First-principles data

compound; space group; case; functional; remark; result
monoclinic CdHg₂S₂Se; C2; -; HSE06 hybrid DFT; -; computed Eg (direct) 1.840 eV
monoclinic Sc₂Te₂Se; Cc; +1.5% [010]/[001] shear strain; r2SCAN meta-GGA; without LO-TO splitting; top zone-centre optical mode 275 cm⁻¹
rhombohedral Pd-Au-Zn compound PdAu₂Zn₂; R3̄m; under 4.5 GPa; r2SCAN meta-GGA; -; electronic density of states near the Fermi level (within about 0.2 eV) 0.206 states/eV per atom
tetragonal strontium iridium hydride Sr₂IrH₅; I4mm; -; GGA-PBEsol; -; frequency of the lowest Γ-point optical mode (negative values denote imaginary frequencies) 113.3 cm⁻¹
cubic Mg-Hf-Pt-Pd compound MgHfPtPd; F4̄3m; -; GGA-PBEsol; without LO-TO splitting; top zone-centre optical mode 272 cm⁻¹
AlCo6P4; P-6m2; -; HSE06 hybrid DFT; -; ΔEf -0.3 eV per atom
trigonal YAsO₂S; P3m1; -; MACE-MPA-0+D3(BJ) (machine-learned potential); -; ΔEf -2.0 eV per atom
orthorhombic Al₂In₂NPAs₂; Amm2; -; GGA-PBEsol; -; ΔE_mix vs. Amm2 Al₄NPAs₂ and Amm2 In₄NPAs₂ -16.53 meV per atom